DFT results

With PBE, we obtain for C₂NbZr [R3̄m] a density of states within about 0.2 eV of the Fermi level of 0.325 states/eV per atom and a mean Fermi velocity of 6.201 10⁵ m/s. With LDA, we obtain for a (110) slab of FeMnV₂ [P4/mmm] (slab thickness = 4.0 Å) (remark: doubtful) a density of states within about 0.2 eV of the Fermi level of 1.149 states/eV per atom. Calculations on a (100) slab of ordered Zr₀.₈Ti₀.₂C [C2/m] (slab thickness = 14.2 Å) with PW91 yield a density of states within about 0.2 eV of the Fermi level of 0.351 states/eV per atom. Calculations on an atomically thin sheet of AsPS₆V₂ [Cm] (2-layer slab) with PBE+D3(BJ) yield a density of states within about 0.2 eV of the Fermi level of 0.520 states/eV per atom, a spin polarisation near the Fermi level of 99.90 % and a largest spin moment on one atom of 1.803 μB. With PBEsol, we obtain for a (001) slab of Ba₂BiSb₂ [Immm] (slab thickness = 15.0 Å) a density of states within about 0.2 eV of the Fermi level of 0.498 states/eV per atom. Calculations on the (11-20) surface of FePtSi4 [R-3m] (5.7 Å film) with LDA (remark: doubtful) yield a density of states within about 0.2 eV of the Fermi level of 0.450 states/eV per atom. Calculations on simple cubic germanium [Pm3̄m] with PBEsol yield a density of states within about 0.2 eV of the Fermi level of 0.460 states/eV per atom and a mean Fermi velocity of 14.24 10⁵ m/s. With PBEsol, we obtain for a (001) slab of CrGeMoSi [P2₁] (slab thickness = 9.7 Å) a density of states within about 0.2 eV of the Fermi level of 0.678 states/eV per atom, a spin polarisation near the Fermi level of 14.11 % and a largest spin moment on one atom of 2.012 μB. With LDA, we obtain for dizirconium silicide (Zr₂Si) [I4/mcm] a density of states within about 0.2 eV of the Fermi level of 0.509 states/eV per atom. Calculations on NiTeSe [P3m1] with PBE yield a density of states within about 0.2 eV of the Fermi level of 0.474 states/eV per atom and a mean Fermi velocity of 5.524 10⁵ m/s. With PBEsol, we obtain for the (010) surface of MnP-type PdSi [Pnma] (3.5 Å film) a density of states within about 0.2 eV of the Fermi level of 0.508 states/eV per atom. With PBE+D3(BJ), we obtain for BiSbTe₃ [Cm] (remark: doubtful) a density of states within about 0.2 eV of the Fermi level of 0.047 states/eV per atom.